Computed values

* α-AlF3(01-12), five-coordinated site, reaction Al(CF3COO)3* → Al vacancy + Al(CF3COO)3(g) at a top Al atom (originally bonded to 5 F), 1.92 nm² cell: ωB97M-V//r2SCAN+rVV10 (remark: not checked against measurements; a state may be metastable) desorption energy of the etching product 5.36 eV
* F⁻-assisted hydrolysis of the Si–O bond in Si(OSiH3)2F-OSiH3 (SiO2 cluster model) in aqueous solution, 3 further explicit waters, etchant at 1 mol/L, associative path: ωB97M-V/C-PCM//B3LYP-D4 (remark: this method missed its lab check) Gibbs free energy of the third intermediate (adduct) relative to the separated reactants at 25 °C 51.9 kJ/mol
* non-crystalline In-Zn oxide of metal composition In:Zn = 1:2, O atom (bonded to 1 In and 3 Zn; 2.72 Å from the defect) at an O vacancy holding two H (charge 0; as two H on metals; the missing O was bonded to 1 In and 3 Zn; nearest metals Zn at 1.9 Å, Zn at 2.0 Å, In at 2.1 Å, Zn at 2.7 Å and Zn at 2.9 Å): DFT-r2SCAN (remark: not checked against measurements; a learned potential made the glass; with the core hole its sign may differ) initial-state contribution to the O 1s binding energy shift from the average over O atoms in the defect-free film -0.38 eV, defect-induced initial-state shift in the O 1s binding energy of the same atom -0.50 eV
* MoC (molybdenum monocarbide) (space group P-6m2), vacancy-mediated Au diffusion, on C's site, paired with a vacancy of C: DFT-r2SCAN (remark: not checked against measurements; the host rearranges differently round the pair and the lone vacancy) impurity–vacancy binding energy (positive if attractive) 0.87 eV
* non-crystalline Ga-Zn oxide of metal composition Ga:Zn = 1:1, Ga atom (bonded to 4 O; 3.22 Å from the defect) at interstitial H (charge -1; as H on metal; nearest metals Zn at 1.6 Å, Zn at 2.0 Å, Zn at 3.2 Å, Ga at 3.2 Å and Zn at 3.5 Å): DFT-r2SCAN (remark: not checked against measurements; a learned potential made the glass; usually not the lowest form at this charge; without the cell's charged background, about 0.2 eV higher per unit of positive charge; with the core hole its sign may differ) initial-state contribution to the Ga 1s binding energy shift from the average over Ga atoms in the defect-free film 0.11 eV, defect-induced initial-state shift in the Ga 1s binding energy of the same atom 0.08 eV
* single F atom inserted into amorphous Ru72B28, in one cell, at the most stable site, with nearby atoms Ru 2.11, Ru 2.13, Ru 2.25, Ru 2.57 Å away: DFT-r2SCAN (remark: a most stable site has a host atom moved to another place, and a lower one may have been missed; a learned potential made the glass) q_Bader(F) -0.71 e, est. partial vol. of F 9.3 Å^3, largest displacement magnitude among host atoms (on B) 2.69 Å
* HCHO* → HCO* + H* on the N-terminated ε-TaN(10-11) surface: harmonic transition-state theory on RPBE//rev-vdW-DF2 log10 k_fwd (s⁻¹) at 200 °C 6.4, log10 k_fwd (s⁻¹) at 300 °C 7.5, log10 k_fwd (s⁻¹) at 400 °C 8.3, log10(k_rev/s⁻¹) at 300 °C, per site at unit coverages 1.6, base-10 logarithm of the reactive sticking coefficient at 300 °C 0.0
* the reaction SiH2I2* → SiHI2* + H* on Co/Si-terminated CoSi(100) precovered with 1.9 (EtCp) per nm², 1.56 nm² cell: RPBE//rev-vdW-DF2 reverse reaction barrier with respect to separately adsorbed products 0.14 eV, transition-state energy relative to the gas-phase reactant -0.74 eV
* non-crystalline In-Ga oxide of metal composition In:Ga = 3:1, O atom (bonded to 3 In; 3.82 Å from the defect) at interstitial H (charge -1; as H on metal; nearest metals Ga at 1.7 Å, In at 2.0 Å, Ga at 2.6 Å, In at 3.6 Å and Ga at 3.7 Å): HSE06 on r2SCAN geometries (remark: such values missed their lab check; a learned potential made the glass; usually not the lowest form at this charge) ¹⁷O quadrupole coupling C_Q (eQV_zz/h) 5.37 MHz
* SiCl3CH3 + HCl → SiCl4 + CH4 (gas-phase protonolysis): transition-state theory with Eckart tunneling on PW6B95-D3(BJ)//ωB97X-D3(BJ) (remark: the same calculation in ωB97M-V missed its lab check on rates) log₁₀ of the rate coefficient in cm³ molecule⁻¹ s⁻¹ at 100 °C in the high-pressure limit -42.7, log₁₀ of the rate coefficient in cm³ molecule⁻¹ s⁻¹ at 200 °C in the high-pressure limit -36.5, log₁₀ of the rate coefficient in cm³ molecule⁻¹ s⁻¹ at 300 °C in the high-pressure limit -32.5, log₁₀ of the rate coefficient in cm³ molecule⁻¹ s⁻¹ at 400 °C in the high-pressure limit -29.6
* hydroxylated monoclinic HfO2(-111), with 2.3 terminal OH and 2.3 bridging OH per nm², reaction O-H* + SiH3Me → O-SiH2Me* + H2 (first ligand exchange), 1.31 nm² cell: transition-state theory on HSE06-D3(BJ)//r2SCAN+rVV10 (remark: r2SCAN+rVV10 missed its lab check on barriers) decadic logarithm of the rate of passage over the barrier (s⁻¹ per empty site) starting from gas at 1 Torr and 100 °C -0.5, decadic logarithm of the rate of passage over the barrier (s⁻¹ per empty site) starting from gas at 1 Torr and 200 °C 0.0, decadic logarithm of the rate of passage over the barrier (s⁻¹ per empty site) starting from gas at 1 Torr and 300 °C 0.3, decadic logarithm of the rate of passage over the barrier (s⁻¹ per empty site) starting from gas at 1 Torr and 400 °C 0.6, decadic logarithm of the unimolecular rate constant (s⁻¹) for reaction of the adsorbed complex at 100 °C 2.2, decadic logarithm of the unimolecular rate constant (s⁻¹) for reaction of the adsorbed complex at 200 °C 4.4
* gaseous SnH(vinyl), name: hydrido(vinyl)tin: binary-encounter-Bethe (BEB) theory on G0W0 levels//ωB97X-D3(BJ) (remark: not checked against measurements) ⟨σ_ion v⟩ for Maxwellian electrons at kT_e = 2 eV 6.8e-16 m³/s, ⟨σ_ion v⟩ for Maxwellian electrons at kT_e = 3 eV 4.3e-15 m³/s, ⟨σ_ion v⟩ for Maxwellian electrons at kT_e = 5 eV 2.2e-14 m³/s, ⟨σ_ion v⟩ for Maxwellian electrons at kT_e = 10 eV 9.3e-14 m³/s
* amorphous 5:1:6 indium-gallium-zinc oxide, O atom (bonded to 2 In and 1 Zn; 3.83 Å from the defect) at interstitial H (charge +1; as a hydroxyl; nearest metals In at 2.5 Å, In at 2.6 Å, In at 2.7 Å, Ga at 2.7 Å and Zn at 3.0 Å): DFT-r2SCAN (remark: not checked against measurements; a learned potential made the glass; without the cell's charged background, about 0.2 eV higher per unit of positive charge; with the core hole its sign may differ) initial-state contribution to the O 1s binding energy shift from the average over O atoms in the defect-free film -0.41 eV, defect-induced initial-state shift in the O 1s binding energy of the same atom 0.01 eV
* rearranged amorphous InGaZnO4 with OH, recoil ejection of In from the surface, kick along the outward normal to the In atom, which has 6 In-O bonds to the surface and lies 2.19 Å below the highest atom, 1.16 nm² cell at 0 K: PBEsol on r2SCAN geometries (remark: not checked against measurements; a learned potential made the glass) single-point removal energy of neutral In with no geometry optimization 12.10 eV
* Si vacancy near the interface in a ZrO2/SiO2/Si(001) stack, 1.7 Å into the Si from interface 1, the upper (001) face of Si against SiO2, at a site bonded to 4 Si: DFT-HSE06 (remark: one site in one model; includes a wider rearrangement of the stack; this method missed its lab check) defect level for the vertical transition from charge 0 to -1, measured from the silicon valence band edge 0.84 eV, E(q = -1, geometry of q = 0) − E(q = -1, relaxed geometry) 0.20 eV, defect level for the vertical transition from charge -1 to 0, measured from the silicon valence band edge 0.47 eV, E(q = 0, geometry of q = -1) − E(q = 0, relaxed geometry) 0.18 eV, mass-weighted distortion ΔQ (0/-1) 2.3 amu^½ Å
* amorphous In-Ga-Zn oxide (In:Ga:Zn = 1:4:1), O atom (bonded to 3 In; 3.96 Å from the defect) at an O vacancy (charge 0; the missing O was bonded to 3 Ga; nearest metals Ga at 1.4 Å, Ga at 1.7 Å, Ga at 2.0 Å, Ga at 3.3 Å and Ga at 3.7 Å): DFT-r2SCAN (remark: such values missed their lab check; a learned potential made the glass; includes a lasting rearrangement of the glass) ¹⁷O quadrupole coupling C_Q (eQV_zz/h) 4.98 MHz, asymmetry parameter η of the electric field gradient tensor 0.21